DFT results

| Crystal | Space group | Theory | Incompressibility [GPa] |
|---|---|---|---|
| In$_{6}$TeSe$_{2}$S$_{3}$ | Cm | PET-MAD-S 1.6+D3(BJ) (machine-learned potential) | 29 |
| BiSb$_{3}$Se$_{2}$Te$_{4}$ | Pm | MACE-MPA-0+D3(BJ) (machine-learned potential) | 34 |
| MgAl2TiN4 | P-6m2 | PET-OMAD-S (machine-learned potential) | 187 |
| Ca$_{2}$AsP$_{5}$ | Cm | PET-OMAD-S (machine-learned potential) | 51 |
| Mg$_{2}$SiGeO$_{6}$ | Cm | MACE-MPA-0 (machine-learned potential) | 119 |
| GaAl$_{3}$B$_{2}$N$_{6}$ | Cm | PET-OMAD-S (machine-learned potential) | 169 |
| LiCuCl2 | P3m1 | PET-OMat-S+D3(BJ) (machine-learned potential) | 44 |
| Al3GaP4 | Pm | GFN1-xTB (tight binding) | 63 |
| Y4O4TeSe | Cmmm | PBE | 81 |
| MgZnCd$_{2}$O$_{4}$ | Amm2 | PBEsol | 108 |
| RhCoNiAl$_{3}$ | Immm | PET-OMat-S (machine-learned potential) | 170 |
| AlGaH$_{6}$ | Imma | PBEsol | 33 |
| MgZn3Si4N8 | P1 | MACE-MPA-0 (machine-learned potential) | 185 |
| Ti$_{2}$GeO$_{6}$ | C2 | SevenNet-0 (machine-learned potential) | 17 |
| Zn4SeTe3 | Amm2 | PBEsol | 53 |
| Na$_{2}$TaNbO$_{6}$ | R3 | MACE-MPA-0 (machine-learned potential) | 111 |